compound; symmetry; functional; K0 [GPa]
KTi2O3; P-3m1; DFT-PBEsol; 151
ErScNi; Pmc2_1; DFT (r2SCAN); 72
Ti8VB18; P6/mmm; DFT-PBEsol; 270
LiSr3GaAs2S2; P2/m; DFT (r2SCAN); 51